Computed values

- bare Pt(111), surface Pt atom (bonded to 9 Pt, and to O of the adsorbate; level with the adsorbate-free surface's top heavy atom) beside intact adsorbed MeOH, coverage 0.94 per nm²: PBEsol ΔSCF on r2SCAN+rVV10 geometries Pt 4f7/2 binding energy (referenced to the Fermi level, calibrated to one measured line) 70.96 eV, Pt 4f7/2 binding energy shift relative to the substrate peak -0.10 eV
- reaction Si(CH3)2(N(CH3)2)* → Si(CH3)(N(CH3)2)* + CH3* on W(110): RPBE//rev-vdW-DF2 (remark: not checked against measurements) energy change of the surface reaction, each species adsorbed on its own -0.57 eV
- (101)-oriented alpha-cristobalite SiO2 with a silanol number of 4.9 OH/nm2 (all single silanols), reaction O-B(OiPr)2* + H2O → O-B(OH)(OiPr)* + iPrOH (co-reactant's ligand exchange; following O-H* + B(OiPr)3 → O-B(OiPr)2* + iPrOH; the grafted B is bonded to one O of the surface), 1.63 nm² cell: transition-state theory on HSE06-D3(BJ)//r2SCAN+rVV10 (remark: r2SCAN+rVV10 missed its lab check on barriers; the products lie above the transition state) base-10 log of the elementary-step rate constant, in s⁻¹, from the adsorbed initial state at 300 °C 5.7, base-10 log of the elementary-step rate constant, in s⁻¹, from the adsorbed initial state at 400 °C 6.5
- gas-phase protolysis NbH3Cp2 + CH3OH → NbH2(CH3O)Cp2 + H2: r2SCAN-D4//ωB97X-D3(BJ) (remark: the same calculation in ωB97M-V missed its lab check on transition metals' reaction enthalpies) enthalpy of reaction at 298 K -16.8 kJ mol⁻¹
- HfZrO4 (space group Pc), Au on Hf's site, net spin 1 μB at charge 0 and 0 μB at charge -1: DD-r2SCAN (remark: such values missed their lab check) E_em for electron capture at q = 0 (vertical, if radiative) 3.30 eV, vertical optical ionization energy, electron to the conduction band, initial charge state -1 5.64 eV
- 4H-SiC (space group P6_3mc), Al-As pair (Al_Si–As_Si), in its lowest form at each charge: DFT-HSE06 (remark: not checked against measurements) Ω_rel at q = 0 5.4 Å3, slope of the defect formation energy versus biaxial strain in the (001) plane (tensile positive) for charge state 0 -141 meV/%, minimum ∂E_form/∂ε over orientations, uniaxial tension along [100] with lateral relaxation, charge state 0 -57 meV/%, dE_f/dε for uniaxial stress ∥ [100] (ε > 0 in tension, q = 0, max. over orientations) -55 meV/%
- amorphous InGaZnO4 of low density (5.24 g/cm³), O atom (neighbours Zn at 1.95 Å (which has 4 O), Zn at 2.06 Å (4 O), In at 2.13 Å (5 O), In at 2.26 Å (4 O); 3.2 Å from the defect) at an O vacancy holding one H (charge 0; as H on metal; the missing O was bonded to 2 In and 1 Ga; nearest metals Ga at 2.0 Å, In at 2.3 Å, In at 2.9 Å, Ga at 3.0 Å and In at 3.5 Å): HSE06 on r2SCAN geometries (remark: a learned potential made the glass; it may ionize in a larger cell; this form is never the stable one in HSE06) s-orbital spin population in the atom's PAW sphere 0.013 electrons, n_p↑ − n_p↓ within the atomic PAW sphere 0.048 electrons
- h-BN, O-Si pair (O_N–Si_B), at the measured lattice, charge -1, spin 1/2, about C1 symmetry, nucleus: B with 3 N at 1.52 to 1.53 Å, 2.16 Å from the atom with the most spin: DFT-HSE06 (remark: this charge is never the stable one; in a test radical the isotropic part was over 25% off the all-electron value) a_iso(¹¹B) 63.1 MHz, ¹¹B anisotropic hyperfine constant b (A∥ = a + 2b) 8.83 MHz
- amorphous In-Ga-Zn oxide (In:Ga:Zn = 3:2:1), Ga atom (neighbours O at 1.84, 1.85 and 1.93 Å; H at 1.57 Å; nearest metal In at 2.98 Å; 1.57 Å from the defect) at an O vacancy holding one H (charge +1; as H on metal; the missing O was bonded to 1 In and 2 Ga; nearest metals Ga at 1.7 Å, Ga at 2.1 Å, In at 2.5 Å, Ga at 3.0 Å and Zn at 3.6 Å): LAK ΔSCF on r2SCAN geometries (remark: not checked against measurements; a learned potential made the glass; without the cell's charged background, about 0.2 eV higher per unit of positive charge) XPS chemical shift ΔE_b of the Ga 2p level relative to its mean in the defect-free film -0.30 eV
- clean Mo(110), Br atom (in Br4Ti; bonded to Ti, and to 3 Mo of the surface; one of 2 alike) of reacted TiBr4 (split into Br2Ti (on Mo) and 2 × Br (on Mo)), coverage 0.89 per nm²: r2SCAN on r2SCAN+rVV10 geometries (remark: other products may be lower) net Bader charge of the bromine atom in the ground state -0.58 e, Bader atomic charge q(Br) in the core-hole final state, hole charge counted -0.10 e, ΔN_Bader of the adsorbate (core-hole state minus ground state, overestimates charge transfer) 0.61
- ZnO, Cu-In pair (Cu_Zn–In_Zn), charge +1, spin 1/2, about C1 symmetry, nucleus: O with 1 Cu at 1.93 Å and 3 Zn at 1.98 to 1.99 Å, 1.93 Å from the atom with the most spin: r2SCAN on HSE06 geometries e²qQ/h for ¹⁷O -2.07 MHz, spin-up minus spin-down electron count in the atom's Voronoi cell 0.106 electrons
- AlN(10-10) with Al-NH2 and N-H surface groups, one on each top Al and N atom, reaction N-H* + SiH3(NiPr2) → N-SiH3* + HNiPr2 (first ligand exchange), 0.93 nm² cell: HSE06-D3(BJ)//r2SCAN+rVV10 (remark: r2SCAN+rVV10 missed its lab check on barriers; a higher saddle may lie on the way) energy barrier from a local minimum to a saddle point, largest along the path 0.78 eV, relative energy of the transition state (zero = separated reactants) 0.19 eV, barrier of the reverse reaction, largest rise from a local minimum to a saddle point 0.86 eV
- N on O's site near the interface of SiO2 on the polar faces of Al0.25Ga0.75N, 2.2 Å into the amorphous SiO2 from interface 1, the metal face, (0001), of Al0.25Ga0.75N against SiO2, at a site bonded to 2 Si: DFT-HSE06 (remark: one site in one model; includes a wider rearrangement of the stack; this method missed its lab check; includes rebonding) ε_vert(0→-1) − E_VBM(Al0.25Ga0.75N) 3.37 eV, Franck-Condon relaxation energy in charge state -1 after the vertical transition from 0 2.09 eV, ε_vert(-1→0) − E_VBM(Al0.25Ga0.75N) 0.06 eV, Franck-Condon relaxation energy in charge state 0 after the vertical transition from -1 1.23 eV, ΔQ between the relaxed geometries of charge states 0 and -1 18.7 amu^½ Å
- the gas-phase insertion Al(CH3)2Cl + GeH2 → Al(GeH2CH3)(CH3)Cl: ωB97M-V//ωB97X-D3(BJ) enthalpy of reaction at 298 K -151.9 kJ mol⁻¹, Δ_rG(100 °C, 1 bar) -94.2 kJ mol⁻¹, Δ_rG(200 °C, 1 bar) -78.3 kJ mol⁻¹, Δ_rG(300 °C, 1 bar) -62.4 kJ mol⁻¹, Δ_rG(400 °C, 1 bar) -46.7 kJ mol⁻¹
- zinc-blende InP (space group F-43m), interstitial H next to interstitial H, charge 0, D2d symmetry, local vibrational mode: the highest of 3, mainly a stretch of H-H: DFT-r2SCAN 1D anharmonic fundamental frequency along this mode 3871 cm⁻¹, anharmonic first-overtone frequency 7437 cm⁻¹, anharmonic fundamental frequency with both H atoms replaced by D 2800 cm⁻¹, ν(H)/ν(D) (anharmonic) 1.382, relative anharmonic shift from the harmonic wavenumber -7.0 %
- gaseous ZnCl2(PMe3), name: dichloro(trimethylphosphine)zinc: binary-encounter-Bethe (BEB) theory on G0W0 levels//ωB97X-D3(BJ) (remark: this method missed its lab check) maximum total ionisation cross section by electron impact 22.6 Å²